HSE06 run on La substituting for Hf near the a-HfO2/a-InGaZn4O7 interface, 5-coordinated site (all O) in amorphous HfO2, 0.8 Å away from interface 1 (remark: one site in one model; shallow levels aren't counted) finished: stable charge with the Fermi level at the VBM of amorphous InGaZn4O7 = 1 e, stable charge with the Fermi level at the CBM of amorphous InGaZn4O7 = -1 e